Task: estimate the HSE result for Cr replacing Ga in zincblende gallium phosphide [No. 216] (charge 0, spin 3/2, about C3v symmetry, nucleus: P with 4 Ga at 2.35 to 2.36 Å, 5.9 Å from the atom with the most spin, mean of 3 alike) (remark: the isotropic part lacks core polarization).
Answer: ³¹P Fermi contact hyperfine constant 6.37 MHz and b(³¹P) (A∥ = a + 2b) 0.38 MHz

Q: What does r²SCAN on HSE06 geometries give for the O–H complex (O_P–H_i) in zincblende indium phosphide [No. 216] (charge +1, spin 1/2, about C3v symmetry, nucleus: P with 4 In at 2.54 to 2.56 Å, 3.98 Å from the atom with the most spin, mean of 3 alike) (remark: this charge is never the stable one; the isotropic part lacks core polarization)?
A: The ³¹P Fermi contact hyperfine constant is 71.1 MHz and the b(³¹P) (A∥ = a + 2b) is 18.5 MHz.